{"compound": "BN", "space_group": "F-43m", "system": "interstitial Zn, neutral, 1e20 defects/cm³", "method": "r2SCAN + T-matrix and Boltzmann transport", "remark": "this method missed its lab check", "mean phonon-defect scattering rate from the force-constant change alone (3 THz) [ns⁻¹]": 2.3, "mean phonon-defect scattering rate from the force-constant change alone (4 THz) [ns⁻¹]": 11, "mean phonon-defect scattering rate from the force-constant change alone (6 THz) [ns⁻¹]": 260, "mean phonon-defect scattering rate from the force-constant change alone (8 THz) [ns⁻¹]": 150, "mean phonon-defect scattering rate from the force-constant change alone (12 THz) [ns⁻¹]": 220, "mean phonon-defect scattering rate from the force-constant change alone (16 THz) [ns⁻¹]": 220}
{"compound": "indium gallium zinc oxide (ZnInGaO4)", "space_group": "R3m, #160", "system": "interstitial F atom (F(i)), ordered model, q = -1, n_def = 1×10²⁰ cm⁻³, without phonon-carrier scattering", "method": "PBEsol (partly with r2SCAN force constants) + T-matrix and Boltzmann transport", "remark": "the same calculation in r2SCAN missed its lab check on dopants that give free carriers; the defect's scattering is probably a little low; the real, disordered material conducts heat much less well", "mean phonon-defect scattering rate from the force-constant change alone (1 THz) [ns⁻¹]": 0.51, "mean phonon-defect scattering rate from the force-constant change alone (1.5 THz) [ns⁻¹]": 2.7, "mean phonon-defect scattering rate from the force-constant change alone (2 THz) [ns⁻¹]": 11}
{"compound": "β-gallium oxide", "space_group": "C2/m, #12", "system": "Ni atom occupying a Ga lattice site (Ni(Ga)), octahedral Ga position, defect charge +1, N_defect = 1 x 10^20 cm^-3, carrier scattering of phonons omitted", "method": "HSE06 (partly with r2SCAN force constants) + T-matrix and Boltzmann transport", "remark": "the same calculation in r2SCAN missed its lab check on dopants that give free carriers; the defect's scattering is probably a little low; the change in the bonds probably reaches beyond the atoms calculated", "mean phonon-defect scattering rate from the force-constant change alone (1.5 THz) [ns⁻¹]": 0.59, "mean phonon-defect scattering rate from the force-constant change alone (2 THz) [ns⁻¹]": 2.4, "mean phonon-defect scattering rate from the force-constant change alone (3 THz) [ns⁻¹]": 10, "mean phonon-defect scattering rate from the force-constant change alone (4 THz) [ns⁻¹]": 37, "mean phonon-defect scattering rate from the force-constant change alone (6 THz) [ns⁻¹]": 53}
{"compound": "monoclinic HfO2", "space_group": "P21/c", "system": "As on Hf's site, charge +1, no free-carrier scattering, 1e20 defects/cm³", "method": "PBEsol (partly with r2SCAN force constants) + T-matrix and Boltzmann transport", "remark": "the same calculation in r2SCAN missed its lab check on dopants that give free carriers; the defect's scattering is probably a little low; the host's anharmonic force constants fit less well than usual", "mean phonon-defect scattering rate from the force-constant change alone (1.5 THz) [ns⁻¹]": 1.9, "mean phonon-defect scattering rate from the force-constant change alone (2 THz) [ns⁻¹]": 9.1, "mean phonon-defect scattering rate from the force-constant change alone (3 THz) [ns⁻¹]": 55, "mean phonon-defect scattering rate from the force-constant change alone (4 THz) [ns⁻¹]": 59, "mean phonon-defect scattering rate from the force-constant change alone (6 THz) [ns⁻¹]": 75, "mean phonon-defect scattering rate from the force-constant change alone (8 THz) [ns⁻¹]": 110}